Computed values

compound & space group & system & theory & remark & result \\
\hline
Pb3S2Br2 & - & (001) thin film, about 8 Å thick (on the ordered crystal's own axes), with I for the outermost Br & HSE & - & E_vac − E_CBM 3.5 eV \\
tetragonal La2Rh3NiAs4 & P-4m2 & - & HSE & - & formation energy -1.1 eV/atom \\
K2Li2SeTe & P4mm & neutral Se vacancy, 48-atom cell & HSE & doubtful & calculated highest occupied to lowest unoccupied eigenvalue gap 1.343 eV \\
akimotoite (MgSiO3) & R-3 & Hf dopant on a Mg site (Hf_Mg), 1 in 14 & HSE & doubtful & substitution energy 5.2 eV \\
HfZrTi2As2 & I4mm & (100) surface, 5.6 Å film & GGA-PBEsol & - & calculated energy gap 0.0 eV \\
rhombohedral KPrTe2 & R-3m & (11-20) slab, 4.6 Å film & HSEsol & - & largest single-site spin moment (m_max) 1.931 μB \\
tetragonal Li2AcBS4 & I-42m & - & r²SCAN & - & hole effective mass m_h* harmonically averaged over directions 0.790 m0 \\
BaAgAuSnSe4 & C2 & - & PET-OMat-S (machine-learned potential) & - & mean atomic volume 30 Å3/atom \\
YLuSb2O8 & C2 & - & HSE & - & G_H 82.43 GPa; E_VRH 210.8 GPa; ν_VRH 0.278; longitudinal sound velocity v_l (polycrystalline) 6.095 km s⁻¹; polycrystalline shear wave velocity 3.377 km s⁻¹; Θ_D (elastic) 487.0 K \\
hexagonal Y4GaN3 & P6_3/mmc & neutral Ga-on-Y antisite (Ga_Y) (6-fold site), 48-atom cell & HSE & - & N(E) within ~0.4 eV of E_F 0.197 states/eV per atom \\
monoclinic In2Ga4PAs5 & Cm & neutral vacant As site (Va_As) (site 5 of 5), 36-atom cell & r2SCAN+D3(BJ)-ATM & - & calculated largest spacing between adjacent energy levels near the Fermi level 0.420 eV; calculated highest occupied to lowest unoccupied eigenvalue gap 0.000 eV \\
monoclinic Mg5VO6 & C2/m & (010) slab, 9.0 Å film & GGA-PBEsol & doubtful & γ_surf 1.9 J/m2 \\
monoclinic Tl2ReCl2Br4 & C2/m & (110) slab, 23.0 Å film & HSE & not the ground state & magnetization M 0.3 μB/atom \\
tetragonal PuOF & P4/nmm & (100) slab, 5.9 Å film & GGA-PBEsol & doubtful & vacuum work function 2.4 eV \\
monoclinic ScTl2BiS4 & P2/m & Cl dopant on a S site (Cl_S) (6-fold site), 1 in 16 & r²SCAN & - & calculated largest spacing between adjacent energy levels near the Fermi level 0.938 eV; calculated highest occupied to lowest unoccupied eigenvalue gap 0.000 eV \\
monoclinic HfZr7Fe2Ni2As4 & Cm & - & GGA-PBEsol & - & mean atomic volume 17 Å3/atom \\